* aqueous [Ag(C3H2O4)(OH)]²⁻, linear, singlet, ligand bound by 1 carboxyl O; ligand, in any protonation state: malonate: B3LYP-D4/C-PCM with no outer waters Ag–O_carboxyl bond distance 2.123 Å, r(Ag-OH) 2.081 Å